Computed values

* In$_{5}$N$_{4}$As (space group Imm2, #44), (100) facet, 7.3 Å thick: AM05 ionization energy 4.8 eV
* PdTaNbS6 (space group Cm), sheet, 1 layer: r2SCAN+D3(BJ) density of states within about 0.2 eV of the Fermi level 0.126 states/eV per atom
* Ge-I, (001) facet, H-capped slab of thickness 7.1 Å: MS2 calculated smallest direct gap 1.893 eV
* Mg$_{2}$Ag (space group I4/mmm, #139), (001) facet, 15.1 Å thick: r2SCAN+D3(BJ) (remark: doubtful: the k-mesh, or the interpolation on it, may be too coarse) density of states within about 0.2 eV of the Fermi level 0.245 states/eV per atom
* Y$_{2}$H$_{6}$P$_{3}$F$_{3}$ (space group P321, #150), neutral H monovacancy (VH), supercell of 42 atoms: HSE06@PBE calculated widest gap near the Fermi level 1.845 eV, calculated gap between filled and empty levels 1.839 eV, net spin moment of the cell 1 μB, largest spin moment on one atom 0.278 μB
* R8 Si (space group R-3, #148), neutral interstitial H atom (H$_{i}$), 32-atom supercell, elemental reference states: WC formation energy 0.6 eV
* NbMoN$_{2}$ (space group Imm2, #44): GGA-PBEsol formation energy -1.0 eV per atom
* HfZrTi2N2 (space group Cmmm): GGA-PBEsol volume 14 Å³ per atom
* Zn5SeTe4 (space group I-4), (100) surface, 14.2 Å film: GGA-PBEsol ionization energy 5.3 eV
* gamma-GaSe, neutral Se monovacancy (VSe) (site 2 of 2), supercell of 52 atoms, under selenium-rich conditions: PBE+D4 formation energy 2.7 eV
* FeCoPd (space group I4mm, #107): EAM (force field) elastic constant C44 94.87 GPa
* tetragonal SiS$_{2}$ (space group I-42d, #122), (110) facet, 11.7 Å thick: GGA-PBE electron affinity 4.3 eV
* Zr3GeO8 (space group Cmmm), neutral H interstitial, 24-atom cell, from the pure elements: optB88-vdW (remark: doubtful: it includes the strain energy of another functional's geometry) formation energy 1.1 eV
* ordered Si$_{0.5}$Ge$_{0.5}$ (space group Cm, #8), Bi atom occupying a Ge lattice site (BiGe) (site 3 of 6), 1/18 substitution: optB86b-vdW (remark: doubtful: it includes the strain energy of another functional's geometry) substitution energy 1.2 eV
* InGaSbBi (space group R3m, #160), (11-20) facet, 4.5 Å thick: DFT-LDA electron affinity 3.7 eV
* SnZnSi$_{2}$O$_{6}$ (space group C2/c, #15), (001) facet, 5.1 Å thick: r²SCAN electron affinity 2.6 eV